Calculated properties

Task: estimate the RPBE on r²SCAN geometries result for Zr on W's site in W2N in I41/amd (remark: not checked against measurements; the host's order may not be its lowest).
Answer: defect formation energy of dissolved Zr, chemical potentials fixed by bulk Zr and bulk W -2.20 eV

Task: estimate the PBEsol on rescaled r²SCAN geometries result for an I_i center in Al1 Ir1 in Pm-3m (ground-state configuration, 2 Al and 4 Ir around I, matrix Al forced out of lattice positions, I supplied by HI with loss of H2) (remark: not checked against measurements; the real crystal is probably full of vacancies, unlike this ideal one; the small cell strains the interstitial, raising its energy).
Answer: energy of solution ΔE_sol (ZPE not included) 13.17 eV and energy of solution corrected for zero-point vibrations using r2SCAN frequencies 13.20 eV

Q: What does r²SCAN give for helium trapped by the titanium vacancy in titanium monoaluminide (TiAl) in P4/mmm (V_Ti-trapped He, 4 Ti/8 Al coordination, V_Ti formation counted, referenced to He(g) and pure Ti) (remark: not checked against measurements; run without spin, though r2SCAN would give the crystal moments)?
A: The energy of solution ΔE_sol (ZPE not included) is 3.18 eV and the zero-point-corrected energy of solution ΔE_sol is 3.25 eV.

Q: What does optB86b-vdW on r²SCAN geometries give for Rh on B's site in TiB2 in P6/mmm (rich limits set by the pure elements or spontaneous vacancies, ignoring other compounds) (remark: not checked against measurements; may not be converged with the cell's size)?
A: The solution energy of Rh under Ti-rich conditions, relative to bulk Rh is 4.20 eV and the solution energy of Rh under B-rich conditions, relative to bulk Rh is 5.84 eV.